Mg₂NbN₃ (magnesium niobium nitride) (space group Cmcm, no. 63)
functional: DFT (r2SCAN)
mass per unit volume: 4.15 g/cm³
cohesive energy E_c: 5.26 eV atom⁻¹

Li₈Hg₃S₆ (lithium mercury sulfide) (space group C2, no. 5)
functional: DFT (r2SCAN)
mass per unit volume: 4.41 g/cm³
energy above the convex hull of competing phases: 38 meV/atom
cohesive energy E_c: 2.95 eV atom⁻¹

O7 S2 Zn1 (space group C2, no. 5)
functional: DFT (PBE)
mass per unit volume: 2.88 g/cm³
energy above the convex hull of competing phases: 39 meV/atom
cohesive energy E_c: 4.16 eV atom⁻¹

HgPdF₄ (mercury palladium fluoride) (space group P4/mbm, no. 127)
functional: DFT (r2SCAN)
mass per unit volume: 7.68 g/cm³
energy above the convex hull of competing phases: 48 meV/atom
cohesive energy E_c: 2.81 eV atom⁻¹

1144-type CsCaFe₄As₄
functional: DFT (r2SCAN)
mass per unit volume: 5.43 g/cm³
energy above the convex hull of competing phases: 23 meV/atom
cohesive energy E_c: 3.76 eV atom⁻¹
DOS at the Fermi level: 0.57 per eV per atom

C2 Cl3 Ir1 O2 (space group C2/m, no. 12)
functional: r2SCAN+D4
mass per unit volume: 3.78 g/cm³
energy above the convex hull of competing phases: 85 meV/atom

KSnN (potassium tin nitride) (space group P6₃mc, no. 186)
functional: vdW-DF-cx
mass per unit volume: 4.68 g/cm³

Ca₂VTcO₆ (calcium vanadium technetium oxide) (space group P2₁/c, no. 14)
functional: r2SCAN+U
mass per unit volume: 4.82 g/cm³

Br1 N1 U1 (space group P4/nmm, no. 129)
functional: DFT (r2SCAN)
mass per unit volume: 8.37 g/cm³
energy above the convex hull of competing phases: -101 meV/atom
cohesive energy E_c: 5.70 eV atom⁻¹
DOS at the Fermi level: 0.47 per eV per atom

Ti2Au3Sn3 (space group Imm2)
functional: DFT (r2SCAN)
mass per unit volume: 9.33 g/cm³
energy above the convex hull of competing phases: 35 meV/atom
cohesive energy E_c: 3.96 eV atom⁻¹
DOS at the Fermi level: 0.58 per eV per atom

LiCaAgC₄ (lithium calcium silver carbide) (space group C2, no. 5)
functional: DFT (r2SCAN)
mass per unit volume: 2.90 g/cm³
energy above the convex hull of competing phases: 395 meV/atom
cohesive energy E_c: 5.04 eV atom⁻¹

NaHgIn intermetallic (space group P6₃/mmc, no. 194)
functional: DFT (r2SCAN)
mass per unit volume: 7.63 g/cm³
energy above the convex hull of competing phases: 0 meV/atom
cohesive energy E_c: 1.56 eV atom⁻¹
DOS at the Fermi level: 0.31 per eV per atom

BaSm₂PdO₅ (barium samarium palladium oxide) (space group P4/mbm, no. 127)
functional: DFT (PBE)
mass per unit volume: 7.75 g/cm³
energy above the convex hull of competing phases: -7 meV/atom

LiAgCdO₂ (lithium silver cadmium oxide) (space group C2/m, no. 12)
functional: r2SCAN+rVV10
mass per unit volume: 6.77 g/cm³
energy above the convex hull of competing phases: 72 meV/atom
cohesive energy E_c: 3.50 eV atom⁻¹

BeIn2S4 (space group Fd-3m)
functional: DFT (PBE)
mass per unit volume: 4.30 g/cm³
energy above the convex hull of competing phases: 105 meV/atom
cohesive energy E_c: 3.54 eV atom⁻¹

NpF₄ (neptunium fluoride) (space group Pm-3m, no. 221)
functional: DFT (r2SCAN)
mass per unit volume: 6.16 g/cm³
energy above the convex hull of competing phases: 40 meV/atom
cohesive energy E_c: 5.54 eV atom⁻¹
measured: NpF4 (monoclinic, ZrF4 type, C2/c): density = 6.8 g/cm³

Ag1 O1 S1 Y1 (space group P4/nmm, no. 129)
functional: r2SCAN+D4
mass per unit volume: 6.01 g/cm³
energy above the convex hull of competing phases: 68 meV/atom

Tl₂HfS₃ (thallium hafnium sulfide) (space group C2/m, no. 12)
functional: DFT (r2SCAN)
mass per unit volume: 7.12 g/cm³
cohesive energy E_c: 4.40 eV atom⁻¹

CsScCl₃ (cesium scandium chloride) (space group P6₃/mmc, no. 194)
functional: r2SCAN+rVV10
mass per unit volume: 3.40 g/cm³
energy above the convex hull of competing phases: 4 meV/atom
cohesive energy E_c: 4.16 eV atom⁻¹

La₂CuAuSe₄ (lanthanum copper gold selenide) (space group P2/c, no. 13)
functional: r2SCAN+rVV10
mass per unit volume: 7.34 g/cm³
energy above the convex hull of competing phases: 34 meV/atom
cohesive energy E_c: 4.91 eV atom⁻¹

Zn2MnO3 (space group Cmc21)
functional: DFT (r2SCAN)
mass per unit volume: 5.28 g/cm³
energy above the convex hull of competing phases: 17 meV/atom
cohesive energy E_c: 4.16 eV atom⁻¹

Br4 Ge1 Mg2 Te1 (space group R-3m, no. 166)
functional: r2SCAN+rVV10
mass per unit volume: 4.31 g/cm³
energy above the convex hull of competing phases: 10 meV/atom
cohesive energy E_c: 3.31 eV atom⁻¹

Bi1 Cd1 I1 O2 (space group P4mm, no. 99)
functional: r2SCAN+rVV10
mass per unit volume: 7.02 g/cm³
cohesive energy E_c: 3.38 eV atom⁻¹

Pd1 S1 Te1 (space group P2₁2₁2₁, no. 19)
functional: r2SCAN+rVV10
mass per unit volume: 6.42 g/cm³
energy above the convex hull of competing phases: 35 meV/atom
cohesive energy E_c: 3.65 eV atom⁻¹